First-principles data

compound	space group	method	CIE L*	CIELAB a*	colour coordinate b*	colour coordinate C* (CIELAB)
Y2Pt4Al3	Cmce	r2SCAN	77	0.00	7	7
Y₆Ru₅Cu	#71	r2SCAN	74	3	8	9